cubic MgO(100) with a cubic ZnTe(110) overlayer; r2SCAN+rVV10 with HSE06 band edges; valence band step from the substrate to the film 1.17 eV; conduction band step from the substrate to the film -3.49 eV
hexagonal Al5C3N(0001) with an orthorhombic SnWO4(010) overlayer; r2SCAN+rVV10 with HSE06 band edges; valence band step from the substrate to the film -0.687 eV; conduction band step from the substrate to the film -1.21 eV
Fm-3m LiBr(110) on P42/mnm SnO2(110); r2SCAN+rVV10 with HSE06 band edges; valence band step from the substrate to the film 0.784 eV; conduction band step from the substrate to the film 4.06 eV
orthorhombic Ba2ZnAs2(010) with a cubic Xe(100) overlayer; r2SCAN+rVV10 with HSE06 band edges; valence band step from the substrate to the film -5.32 eV; conduction band step from the substrate to the film 0.533 eV
RaLaFe2O5 [P4/mmm]; DFT-HSE06; maximum local magnetic moment 3.77 Bohr magnetons; saturation magnetic polarisation J_s 0.00 T
Zr3P [#62], (111)-oriented surface; DFT-r2SCAN; WF 3.22 eV
cubic IrP3(100) with a cubic BaO(100) overlayer; r2SCAN+rVV10 with HSE06 band edges; valence band step from the substrate to the film -2.22 eV; conduction band step from the substrate to the film 0.314 eV
P21/c HfO2(10-1) on Fm-3m Rb2PtCl6(110); r2SCAN+rVV10; work of separation per unit area 0.537 J m-2; shortest interfacial contact distance 2.68 Å; interface dipole potential 0.746 eV
trigonal MgCl2(0001) on a 6H SiC(0001)B substrate; r2SCAN+rVV10; work of separation per unit area 0.232 J m-2; shortest interfacial contact distance 2.76 Å; interface dipole potential -1.01 eV
film of cubic HfN(100) on hexagonal AlN(10-10); r2SCAN+rVV10 with HSE06 band edges (remark: this method failed a lab check: a barrier's change between two metals on one substrate); electron injection barrier 2.28 eV; hole injection barrier 3.36 eV
W(110) in contact with W-terminated tungsten carbide-structured WC(0001); r2SCAN+rVV10; interface separation energy 6.63 J m-2; adhesion work (no more than twice the surface energy of the metal) 6.63 J m-2; equilibrium wetting angle θ_eq 46.0 deg; equilibrium interface separation d_eq 2.34 Å
rhombohedral ZnSnF6(01-12) with a cubic CaF2(110) overlayer; r2SCAN+rVV10 with HSE06 band edges; valence band step from the substrate to the film 3.33 eV; conduction band step from the substrate to the film 6.50 eV